{"compound": "SmB3O6", "space_group": "Pca21", "system": "temperature: 300", "method": "r²SCAN", "lattice thermal conductivity in its best direction at 300 K by the Boltzmann equation in r2SCAN [W/(m K)]": 9.46, "mean lattice thermal conductivity with one isotope of each element at 300 K by the Boltzmann equation in r2SCAN [W/(m K)]": 7.66, "share of the heat-carrying phonons' scattering that is by four-phonon collisions at 300 K by the Boltzmann equation in r2SCAN [%]": 3.7, "free path beyond which half of the heat is carried at 300 K by the Boltzmann equation in r2SCAN [nm]": 27.5, "lattice thermal conductivity along a at 300 K by the Boltzmann equation in r2SCAN [W/(m K)]": 5.61, "lattice thermal conductivity along b at 300 K by the Boltzmann equation in r2SCAN [W/(m K)]": 6.86}
{"compound": "O6PbTaTlZr", "space_group": "R3m", "system": "element: Zr", "method": "harmonic phonons in HSE06 (as a correction to r2SCAN's)", "lowest optical phonon at Γ (negative if imaginary) by HSE06 [cm⁻¹]": -16, "highest phonon at Γ without the LO shift by HSE06 [cm⁻¹]": 853, "lowest phonon among the waves that double the cell (negative if imaginary) by HSE06 [cm⁻¹]": -1, "most imaginary phonon (negative, or 0 if there is none) by HSE06 [cm⁻¹]": -16, "top of the phonon spectrum by HSE06 [cm⁻¹]": 854}
{"compound": "B6CuSi", "space_group": "P2_1/c", "system": "no spin", "method": "HSE", "calculated band gap [eV]": 1.52}
{"compound": "GePbTe2", "space_group": "R3m", "method": "HSE", "calculated band gap [eV]": 1.06}
{"compound": "PtZn4", "space_group": "P2_13", "method": "r2SCAN, from the Fermi surface", "mean plasma frequency [eV]": 4.81}
{"compound": "As2S3", "space_group": "R3c", "system": "temperature: 600, bands: hse06, doping: 21", "method": "Boltzmann transport at a constant relaxation time (r2SCAN's bands fitted to HSE06's, with spin-orbit coupling)", "peak power factor with holes at 600 K for 10 fs [μW/(cm K²)]": 8.6, "peak power factor with holes at 600 K for 10 fs along the best axis [μW/(cm K²)]": 12.4, "ratio of the best axis's peak power factor with holes at 600 K to the worst axis's at that doping": 1.9}
{"compound": "B5NiV3", "space_group": "Cmcm", "method": "r²SCAN", "formation energy [eV/atom]": -0.72}
{"compound": "MnS8V4", "space_group": "F-43m", "method": "r²SCAN", "electrons' distance to the next band at their edge [eV]": 0.00, "holes' least distance to the next band, among the states near their edge [eV]": 0.00, "hole mass in the lightest direction [mₑ]": 2.60, "hole mass in the heaviest direction [mₑ]": 2.60, "distance from the holes' edge to the other spin's [eV]": 0.95, "holes' distance to the next band at their edge [eV]": 0.00}
{"compound": "Na8Li(CN2)3(N3)3", "space_group": "P4/mmm", "method": "r²SCAN", "volume [Å³/atom]": 13.1}
{"compound": "Cd3Si6As8", "space_group": "P4332", "method": "r2SCAN+rVV10", "magnetic moment [μB/atom]": 0.00}
{"compound": "AsO6SbZn", "space_group": "P4_2nm", "method": "r²SCAN", "density [g/cm³]": 6.36, "energy above competing phases [meV/atom]": 55, "cohesive energy [eV/atom]": 4.11}
{"compound": "MoO3", "space_group": "P-1", "method": "rev-vdW-DF2", "magnetic moment [μB/atom]": 0.00}
{"compound": "TiB4", "space_group": "Immm", "method": "r²SCAN", "ratio of the second-greatest to the greatest of the three principal plasma energies": 0.94, "share of sunlight that a flat surface absorbs [%]": 48, "transmittance of daylight through a film 10 nm thick [%]": 26, "plasmonic quality −ε1/ε2 at 350 nm": 0.05, "reflectance at 350 nm [%]": 41, "contrast of the reflectance between polarisations at 350 nm [points]": 22}
{"compound": "CaIr3PtSb9Sn3", "space_group": "R3", "method": "r2SCAN+rVV10", "volume [Å³/atom]": 24.0}
{"compound": "Ca8Cr3O24RhV4", "space_group": "P-1", "method": "r2SCAN+U", "bulk modulus [GPa]": 188}
{"compound": "AgNb3", "space_group": "Cmmm", "system": "spin-orbit: if heavy", "method": "isotropic Eliashberg theory in r2SCAN", "superconducting temperature by isotropic Eliashberg theory in r2SCAN, with any correction for spin-orbit coupling [K]": 1.1}
{"compound": "Al6Co2Ga3Sr", "space_group": "P6/mmm", "system": "(11-20) facet, no spin", "method": "r²SCAN", "surface energy [J/m2]": 1.39}
{"compound": "La3Bi3O11", "space_group": "Pn-3", "system": "(111) surface", "method": "r²SCAN", "work function [eV]": 4.35}
{"compound": "Co3MgNb2Sb3", "space_group": "Imm2", "system": "temperature: 600, bands: hse06, carriers: holes, doping: 19", "method": "strained cells' stresses (r2SCAN)", "longitudinal modulus, as AMSET was given it [GPa]": 261}
{"compound": "SrMgMo3O8", "space_group": "P63mc", "method": "r2SCAN+U", "shear modulus [GPa]": 51, "Young's modulus [GPa]": 130}
{"compound": "LaRuSn3", "space_group": "Pm-3n", "method": "r²SCAN", "bulk modulus [GPa]": 95}
{"compound": "CGaTa2 MAX phase", "system": "(0001) facet", "method": "r²SCAN", "surface energy [J/m2]": 2.48}
{"compound": "O4Si12ThY2", "space_group": "R-3m", "method": "r²SCAN", "shear modulus [GPa]": 71, "Young's modulus [GPa]": 174}
{"compound": "AlGa2LaOP4Zn", "space_group": "P3m1", "method": "GGA-PBEsol", "energy above competing phases [meV/atom]": 44}